Computed values

crystal, case, functional, remark, result
clean RuAl(110) surface, "C atom (bonded to 3 H and Si; one of 3 alike) of intact adsorbed SiMe3(OH), adsorbed at an areal density of 1.00/nm²", r2SCAN ΔSCF on r2SCAN+rVV10 geometries, not checked against measurements, "initial-state part of the C 1s shift (relative to C bonded to 3 H and Si in gaseous SiMe3(OH), after adding the adsorbate-free surface's work function) 1.25 eV"
dissociative electron attachment to gas-phase CoCl2(NH2) producing CoCl2⁻ and NH2, -, PBE0-D3(BJ)//ωB97X-D3(BJ), not checked against measurements, thermochemical threshold at 0 K -0.93 eV
(101) face of alpha-cristobalite SiO2 carrying 4.9 hydroxyls per square nanometre as single silanols, "O atom (in ClH3MoO3; bonded to H and Mo; accepting an H bond from O; one of 2 alike) of the adsorbed product of the step O-MoCl2(OH)2* + H2O → O-MoCl(OH)3* + HCl (earlier: MoCl5 binds at O-H and loses Cl as HCl, then H2O replaces the grafted group's Cl with OH, releasing HCl (twice)), adsorbed at an areal density of 0.61/nm²", r2SCAN ΔSCF on r2SCAN+rVV10 geometries, "its lab check passed, but had no case like this; the product may have lower forms", "EB(O 1s) (adsorbate-free surface E_vac = 0, calibrated to one experimental line) 537.36 eV; ΔBE(O 1s) vs. the substrate peak -0.61 eV; initial-state contribution to the substrate-referenced oxygen 1s binding-energy shift -0.09 eV; final-state (screening) contribution to the O 1s binding energy shift from the substrate line -0.52 eV"
gas-phase reaction Al(CH3CH(CH3)O)(C2H5)2 → AlH(CH3CH(CH3)O)(C2H5) + C2H4, -, PBE0-D3(BJ), the same calculation in ωB97M-V missed its lab check on main-group barriers, ΔH‡_298 (single step) 143.0 kJ/mol; activation entropy at 298 K and 1 bar (one step) -18 J/(mol K)
diamond cubic Si, "Ga–C defect pair (Ga(Si)–C(Si)), lowest formation energy configuration for each q", DFT (r2SCAN), -, "relaxation volume in charge state -1 with the Fermi level at the valence band maximum -21.7 Å3; defect relaxation volume in charge state -1 at EF = E_CBM -18.9 Å3; gradient of formation energy against tensile biaxial strain, (001) plane, charge -1, p-type limit (EF at VBM) 166 meV/%; dE_f/dε for uniaxial stress ∥ [110] (ε > 0 in tension, q = -1, EF = E_VBM, min. over orientations) 73 meV/%; max ∂E_form/∂ε for [110] uniaxial stress, tension positive, maximum taken over orientations, charge state q = -1, εF = VBM 82 meV/%"
amorphous oxide with a metal composition of In:Ga:Zn = 2:1:2, "Zn atom (bonded to 5 O at 1.87 to 2.28 Å), sample 1, generated by quenching, no defect introduced", DFT (r2SCAN), such values missed their lab check; a learned potential made the glass, C_Q (e²qQ/h) of ⁶⁷Zn -24.3 MHz; η (EFG) 0.58
amorphous Al2O3 surface bearing 7.2 OH groups per nm², "reaction O-H* + AlMe2(OiPr) → O-AlMe2* + iPrOH (AlMe2(OiPr) = isopropoxodimethylaluminium) at a full inhibitor layer of aniline (bound by aniline + OH* → C6H6N* + H2O; 4.5 per nm²), 1.11 nm² periodic slab, gas held at 10 Pa", transition-state theory on ωB97M-V//r2SCAN+rVV10, not checked against measurements; a higher saddle may lie on the way; one patch of a glass that a learned potential made; the slab has a lower form; with estimated vibrations, "log10 of the first-order rate constant for reaction of the adsorbed species, in s⁻¹, at 250 °C -13.2"
H2_ads + F_ads -> HF_ads + H_ads on IrAl(110) (mixed Al/Ir-terminated), -, harmonic transition-state theory on rev-vdW-DF2, "this method missed its lab check on barriers; only an estimate, as no saddle converged", "common logarithm of the rate constant of the forward reaction in s⁻¹ per site, at 200 °C and unit coverages 10.4; common logarithm of the rate constant of the forward reaction in s⁻¹ per site, at 300 °C and unit coverages 10.5; common logarithm of the rate constant of the forward reaction in s⁻¹ per site, at 400 °C and unit coverages 10.5; log10 of the backward rate constant in site⁻¹ s⁻¹ at 300 °C and unit coverages 11.2"
the reaction CFO* → CO* + F* on Ir(111), -, optB88-vdW//rev-vdW-DF2, the same calculation in rev-vdW-DF2 missed its lab check, reaction barrier measured from the adsorbed reactant 0.24 eV
reaction Ir(cyclo[C(CHCH3)CHCHCHCH])* → Ir* + cyclo[C(CHCH3)CHCHCHCH]* on Si-terminated IrSi(011) (axes b < a < c), -, r2SCAN+rVV10//rev-vdW-DF2, this method puts whole depositions too far uphill, energy of reaction with all species adsorbed separately 1.69 eV
2H-WS2, substitutional Sn on the W site, DD-RSH-CAM, -, "zero-phonon transition energy for hole capture by the q = -2 defect 1.08 eV; relaxation energy for hole capture in charge state -2 0.04 eV; Eem (radiative h⁺ capture, initial charge -2) 1.03 eV; emission FWHM at 300 K for hole capture in charge state -2 0.11 eV"
tetragonal (P42/nmc) ZrO2 with Yb on 6.25% of the cation sites and compensating vacancies on 1.56% of the O sites, "stress-free, one quasi-random Zr30Yb2O63 cell", HSE06 on r2SCAN+rVV10 geometries, not checked against measurements; 4f levels left out, "HOMO energy relative to the polar Pca2_1 phase, anion-aligned -0.12 eV; E_CBM − E_CBM(polar Pca21 phase), aligned at the anions 0.66 eV"
Zn(C2H5) on Mo(110), -, rev-vdW-DF2, -, "Bader net charge Q_ads -0.05 e; ΔWF on adsorption, 1.12 nm² per adsorbate -0.05 eV; wavenumber of the stiffest harmonic adsorbate mode 2994 cm^-1"
electron-impact ion-pair formation from gas-phase CClBrI giving CClBr⁺ and I⁻, -, r2SCAN-D4//ωB97X-D3(BJ), not checked against measurements, thermochemical threshold at 0 K 7.56 eV
amorphous oxide with a metal composition of In:Ga:Zn = 10:1:1, "O atom (bonded to 3 In and 1 Zn at 1.96 to 2.28 Å), sample 3, generated by quenching, no defect introduced", LAK on r2SCAN geometries, such values missed their lab check; a learned potential made the glass, ¹⁷O quadrupolar coupling constant C_Q 3.50 MHz
wurtzite ZnO, "substitutional P on the Zn site, defects of charge +3 at 1 × 10²⁰ cm⁻³, no scattering by free electrons or holes", r2SCAN + T-matrix and Boltzmann transport, this method missed its lab check on dopants that give free carriers; the defect's scattering is probably a little low; the longest shear waves are probably too slow, mean phonon relaxation rate due to defect scattering at 0.5 THz 0.079 ns⁻¹; mean phonon relaxation rate due to defect scattering at 1 THz 1.1 ns⁻¹
a-In-Ga-Zn-O (In:Ga:Zn = 2:2:1) containing an H_i defect, site-averaged value, DD-PBE0, a learned potential made the glass; not checked against measurements, "lowest single-hop barrier for proton transfer to another O, charge +1 0.69 eV"
cuprite Cu2O, "substitutional Si on the Cu site, chemical potentials referenced to the elemental phases", r2SCAN with HSE06 band edges, not checked against measurements, defect formation energy at mid-gap 0.20 eV; favored charge state for the Fermi level at the gap center 1 e
an O vacancy with added H near the interface of amorphous Al2O3 on amorphous InGa3Zn2O8, 0.7 Å into the amorphous Al2O3 from interface 1, HISS, one site in one model; includes a wider rearrangement of the stack; not checked against measurements, "hydrogen binding energy (positive when bound, relative to the free atom) for a charge-conserving reaction at q = +1 4.31 eV"
"indium gallium oxide (amorphous, 1 In per 1 Ga)", "O atom (bonded to 2 In and 1 Ga; 2.76 Å from the defect) at an O vacancy holding two H (charge +2; as one H on metal and a hydroxyl; the missing O was bonded to 1 In and 2 Ga; nearest metals Ga at 1.8 Å, Ga at 1.9 Å, In at 2.4 Å, Ga at 3.4 Å and In at 3.8 Å)", HSE06 on r2SCAN geometries, such values missed their lab check; a learned potential made the glass, ¹⁷O quadrupolar coupling constant C_Q 3.90 MHz
4H-SiC, "H–P defect pair (H(i)–P(C)), 4H polytype, charge +1, spin 1/2, on the hexagonal site of C, about Cs symmetry, nucleus: Si with 3 C at 1.85 to 1.86 Å and 1 P at 2.18 Å, 3.88 Å from the atom with the most spin", DD-PBE0 on HSE06 geometries, this charge is never the stable one; the isotropic part lacks core polarization, A_iso(²⁹Si) -72.8 MHz; anisotropic HF interaction constant b for ²⁹Si (defined by A∥ = a + 2b) -17.0 MHz
fluorite-type PtSn2, -, PBEsol + Boltzmann transport with electron-phonon scattering, the same calculation in r2SCAN missed its lab check on Hall coefficients for a constant mean free path, "normal Hall coefficient at 295 K (low field, negative for n-type conduction) 2.53 ×10⁻¹⁰ m³/C; phonon-limited Hall mobility μH at 295 K 22 cm² V⁻¹ s⁻¹"
hexagonal close-packed Ru, substitutional Nb, DFT (PBEsol), this method missed its lab check, "lowest eigenvalue of the elastic dipole tensor (positive for lattice expansion) 7.6 eV; P2, elastic dipole tensor eigenvalue with P1 ≤ P2 ≤ P3 (positive for expansion) 7.6 eV; highest principal component of the elastic dipole tensor, P_max (positive for expansion of the host) 9.7 eV"
Si(110) with H termination away from the reaction site, "reaction SiH4(g) → SiH3* + H* (dissociative adsorption; SiH3 goes to the Ge atom and H to the Si atom) at two bonded surface atoms (bare Si and bare Ge), lateral cell area of 1.25 nm²", HSE06-D3(BJ)//r2SCAN+rVV10, not checked against measurements, E_ads of the unreacted molecule (negative = bound) -0.46 eV; E_rxn (product vs. separated reactants) -2.16 eV